Simulation summary

1. Cu substituting for Sc at the Σ3 (112)[1-10] symmetric tilt grain boundary of L1₂ Al3Sc, 1.22 solutes per nm² of boundary: LAK + Landauer transport (remark: the same calculation in r2SCAN missed its lab check on pure metals' clean boundaries; the solute changed the boundary's structure; may not be converged) increase in resistance-area product over the clean boundary -0.070 fΩ m², ASR (area-specific resistance) 1.71 fΩ m², mean electron reflection probability 48.9 %, Landauer conductance divided by cross-sectional area 0.2867 ×10¹⁵ S/m²
2. Rh (Fm-3m), unsupported 1.21-nm-thick nanosheet with (110) faces, made, slab of 9 atomic layers, ordered F adlayer (9.8 atoms/nm²) on the top surface, 300 K, transport along [001]: r2SCAN (remark: not checked against measurements; magnetic here, unlike the bulk, perhaps spuriously; functionals differ widely on its moments) ballistic-limit G/W (chemical potential shift Δμ = -0.2 eV) 16.7 G₀/nm, ballistic-limit G/W (chemical potential shift Δμ = -0.1 eV) 15.4 G₀/nm, ballistic-limit G/W (chemical potential shift Δμ = +0.1 eV) 18.2 G₀/nm, ballistic-limit G/W (chemical potential shift Δμ = +0.2 eV) 18.5 G₀/nm
3. short-circuited TiN(111)/Hf0.5Zr0.5O2(001)/TiN(111) capacitor with a polar Pca2_1 film and Ti-terminated electrodes, 8 cation planes thick, ordered alloy, rock-salt TiN strained to fit the film, abrupt single-domain model, polarization counted from cubic fluorite, with 1 O added for each outermost cation at its top interface, polarized away from the top interface: PBEsol on r2SCAN+rVV10 geometries (remark: not checked against measurements; the film became distorted at an interface) through-thickness electric field in the film (positive along P, negative against it) -5.9 MV/cm
4. a-Ga2O3, 15 non-hydroxyl O atoms (those within 4 Å of the defect) at interstitial H (charge -1; as a hydroxyl; nearest metals Ga at 2.4 Å, Ga at 2.6 Å, Ga at 2.6 Å, Ga at 2.7 Å and Ga at 2.8 Å): r2SCAN (remark: not checked against measurements; a learned potential made the glass; metals trap two of the electrons; includes a lasting rearrangement of the glass; without the cell's charged background, about 0.2 eV higher per unit of positive charge) average initial-state O 1s BE shift vs. the same atoms in the defect-free cell -0.01 eV